- Al2Si2O7 (space group C2/c): r2SCAN minimum coincidence cell area A_min on Si(001) (misfit ≤ 2%) 237 Å², epitaxial strain on Si(001) (best simple match) 10.2 %
- RuSi2 (space group Cmce): r2SCAN minimum coincidence cell area A_min on Si(001) (misfit ≤ 2%) 133 Å², epitaxial strain on Si(001) (best simple match) 5.8 %